Simulation summary

Crystal; Symmetry; Theory; Calculated smallest direct gap [eV]
Sc2YAlN4 (scandium yttrium aluminum nitride); P4mm, no. 99; r2SCAN0; 2.001